Sr2Al3Zn (space group R-3m); r²SCAN; electronic density of states near the Fermi level (within about 0.2 eV) 0.520 states/eV per atom; polarization-averaged intraband plasma energy 5.452 eV; ħω_p,ab 5.636 eV; ωp ∥ c 5.064 eV; mean ρ0 × λ over crystal directions 12.51 10⁻¹⁶ Ω m²; ρλ along the c-axis 14.78 10⁻¹⁶ Ω m²